Σ33 (714)[11-2] symmetric tilt grain boundary in fcc Rh | PBEsol + Landauer transport (remark: the same calculation in r2SCAN missed its lab check; the boundary changed form in its last relaxation) | specific resistance 0.362 fΩ m² | mean electron reflection probability 45.8 % | Landauer conductance per area 1.265 ×10¹⁵ S/m²
the reaction N2H4* → 2 NH2* on Mo(110) precovered with 1.1 PhEt per nm², 1.75 nm² cell, PhEt: ethylbenzene | r²SCAN+rVV10//rev-vdW-DF2 (remark: the same calculation in rev-vdW-DF2 missed its lab check on clean surfaces' barriers; the clean surface's cell may differ in width) | energy of the transition state less that on the clean surface, both relative to the gas 0.23 eV
Q³ α-cristobalite SiO2(101) surface (4.9 SiOH nm⁻²), band of the antisymmetric Hf-Cl stretch of Cl bonded to Hf (mixed with the torsion of OH bonded to Si; one mode per cell) at the reacting site before the step O-HfCl3* + N2H4 → O-HfCl2(NHNH2)* + HCl (earlier: HfCl4 binds at O-H and loses Cl as HCl), 1.6 nm² surface cell | PBEsol | mean length of the stretching bonds 2.369 Å
InP, Mo incorporated on the In sublattice (Mo_In), defect charge +1, spin moment 2 μB, concentration 1·10²⁰ cm⁻³, neglecting scattering by free electrons and holes | r²SCAN + T-matrix and Boltzmann transport (remark: this method missed its lab check on dopants that give free carriers; the defect's scattering is probably a little low; leaves out scattering by the defect's spin or reorientation) | lattice thermal conductivity at 300 K (free paths limited by boundaries to 20 nm) 4.11 W/(m K) | lattice thermal conductivity at 300 K (free paths limited by boundaries to 100 nm) 9.74 W/(m K) | lattice thermal conductivity at 300 K (free paths limited by boundaries to 1000 nm) 21.5 W/(m K)
amorphous InGaZnO4 of low density (5.24 g/cm³), Ga atom (bonded to 4 O; 3.97 Å from the defect) at an O vacancy holding two H (charge 0; as two H on metals; the missing O was bonded to 2 In and 2 Zn; nearest metals Zn at 2.1 Å, In at 2.2 Å, Zn at 2.6 Å, In at 3.2 Å and Ga at 3.4 Å) | r²SCAN (remark: not checked against measurements; a learned potential made the glass; includes a lasting rearrangement of the glass; with the core hole its sign may differ) | initial-state Ga 1s binding-energy shift (relative to its element's mean in the defect-free film) 0.38 eV | initial-state Ga 1s binding-energy shift (relative to the same atom without the defect) 0.28 eV
the reaction CHC* → C2* + H* on Ru(0001) | harmonic transition-state theory on optB88-vdW//rev-vdW-DF2 (remark: the same calculation in rev-vdW-DF2 missed its lab check on barriers) | log10 of the forward rate constant in s⁻¹ (200 °C) 0.2 | log10 of the forward rate constant in s⁻¹ (300 °C) 2.6 | log10 of the forward rate constant in s⁻¹ (400 °C) 4.2 | log10 of the backward rate constant in s⁻¹ (300 °C, per site at unit coverages) 6.3
Si, Ag interstitial defect (Ag_i), atoms exchanged with reservoirs of the pure elements | rev-vdW-DF2 with HSE06 band edges (remark: a lower state may be missing; not checked against measurements) | formation energy with Fermi level in mid gap 2.40 eV | most stable charge with Fermi level in mid gap 1 e
aqueous conversion of C4H5O4⁻ (singlet, protonated at carboxyl O) to C4H5O4⁻ (singlet, closed by a hydrogen bond from an acidic OH to another of its oxygens, protonated at carboxyl O), ligand, in any protonation state: succinate | ωB97M-V/SMD//B3LYP-D4 with 12 explicit outer waters and a learned potential's vibrations (remark: not checked against measurements; unsure by about 10 kJ/mol) | standard Gibbs energy change at 25 °C 14.0 kJ/mol
baddeleyite-type HfO2, Rh interstitial defect (Rh_i), charge +1, atom: Hf with 7 O at 2.08 to 2.24 Å and 1 Rh at 2.51 Å, 2.5 Å from the defect | r²SCAN | Bader charge of Hf (ground state) 2.57 e | change in the Bader charge of Hf (from the perfect crystal) -0.08 e
hydroxylated monoclinic ZrO2(-111), with 4.5 bridging OH per nm², surface Zr atom (bonded to 6 O; 1.7 Å below the surface's top heavy atom; one of 3 alike) | r²SCAN ΔSCF on r²SCAN+rVV10 geometries (remark: its lab check passed, but had no case like this; its calibration, in a metal, may not carry over; less sure for a transition metal in a compound) | core-level Zr 3d5/2 binding energy (from the vacuum level, calibrated to one measured line) 185.88 eV
near-interface oxygen vacancy in a-ZrO2/a-Al2O3, 0.1 Å into the amorphous Al2O3 from interface 1, total charge 0, reaction: the O vacancy + H2 → 2 H on its cations | r²SCAN+rVV10 (remark: one path at one site in one model; the start was held apart, and is no minimum; the H2 is bound to the site; not checked against measurements) | reaction energy (final less initial state) -1.36 eV
gaseous CF3CF2CHF2, name: 1,1,1,2,2,3,3-heptafluoropropane | ωB97M-V//ωB97X-D3(BJ) (remark: not checked against measurements; the ion is at best metastable) | adiabatic electron affinity (the anion is much stretched) -0.19 eV | anion vertical detachment energy (the anion is much stretched) 3.32 eV